Simulation summary

1. NiSe2 (space group Pbca): DFT (LDA) (remark: doubtful: it includes the strain energy of another functional's geometry) relative energy (pyrite phase = 0) 2.4 meV atom⁻¹